Crystal & Symmetry & Case & Method & me* [mₑ] \\
\hline
trigonal CdMg3O6Zn2 & P3m1 & - & GGA-PBE & 0.29 \\
monoclinic In3N6ScY2 & C2 & uniaxial [001] strain of +2.4% & GGA-PBEsol & 0.17 \\
rhombohedral B2InP3 & R3 & - & r²SCAN & 0.37 \\
rhombohedral Ge2MgO6Zn & R3 & - & PBE+D3(BJ) & 0.27 \\